Boltzmann equation in PET-OMat, on a structure that the potential relaxed and DFT didn't predicts that Mg3NiO4 (Pm-3m) (temperature: 300) has a mean LTC at 300 K (phonon Boltzmann equation, machine-learned force field) of 26.98 W/(m·K), a κ$_{L}$ along the highest-κ$_{L}$ direction (BTE, MLIP, 300 K) of 26.98 W/(m·K), a lattice thermal conductivity along the least conductive direction at 300 K (BTE, machine-learned potential) of 26.98 W/(m·K), a ratio of κ$_{L}$ along the most conductive direction to that along the least conductive at 300 K (Boltzmann transport, ML interatomic potential) of 1.00, an average isotopically pure lattice thermal conductivity at 300 K (BTE, machine-learning potential) of 28.18 W/(m·K) and a MLIP-BTE average phonon linewidth normalized by frequency at 300 K of 1.22 %.

a fit to the RPA's screening (on r2SCAN's bands) predicts that trigonal Tl$_{2}$SeO$_{3}$ (P$\bar{3}$m1) has an inverse screening length of 1.22 Å⁻¹.

derived from AMSET without the carriers' screening of phonons (r2SCAN's bands fitted to HSE06's, with spin-orbit coupling), and from the phonons' Boltzmann equation (r2SCAN) gives tetragonal Ag$_{2}$BeGeO$_{4}$ (I$\bar{4}$) a figure of merit zT at 900 K and optimal hole doping, with κ$_{l}$ scaled from its 300 K value of 0.29.

r2SCAN's bands fitted to HSE06's (with spin-orbit coupling) gives stannite Cu2HgSnTe4 (temperature: 300, bands: hse06, doping: 20) a bandgap of the input band structure (HSE06 with spin-orbit coupling, negative if the bands overlap) of 0.18 eV.

r2SCAN+rVV10 gives orthorhombic Zn$_{3}$Sn$_{2}$P$_{4}$Te (Cmc2$_{1}$) a bulk modulus B$_{0}$ of 70 GPa.

r2SCAN+U gives HfW2O8 (P213) a computed energy gap of 4.5 eV.

DFT-r2SCAN gives the (0001) surface of LiCr(TeO3)2 (P3) an E$_{surf}$ of 0.5 J/m².

DFT-HSE06 gives cubic Sc$_{3}$IrSe$_{3}$ (Pm$\bar{3}$m) a computed energy gap of 0.2 eV.